{"compound": "H-transfer step from adsorbed CHCCHCO to the Ru(10-11) surface, CHCCHCO* → CCCHCO* + H*", "method": "rev-vdW-DF2", "C–H distance in the transition state, breaking bond [Å]": 1.65, "TS imaginary mode frequency with a frozen slab (absolute value) [cm^-1]": 804, "Q_ads^TS (Bader, net) [e]": -1.21, "ZPE(TS) − ZPE(reactant state) [eV]": -0.15}
{"compound": "the reaction acac* + O* → CH3C(O)CC(CH3)O* + OH* on Ir(211)", "system": "acac: acetylacetonate", "method": "rev-vdW-DF2", "remark": "a much lower path may exist", "C–H distance in the transition state, breaking bond [Å]": 1.32, "H-O bond length in the transition state (forming bond) [Å]": 1.40, "TS imaginary mode frequency with a frozen slab (absolute value) [cm^-1]": 1090, "Q_ads^TS (Bader, net) [e]": -1.02, "ZPE(TS) − ZPE(reactant state) [eV]": -0.11}